DFT results

Task: estimate the PBE+D3(BJ) result for MoW<sub>3</sub>S<sub>4</sub>Se<sub>4</sub> [#156].
Answer: mean atomic volume 18.5 Å³ per atom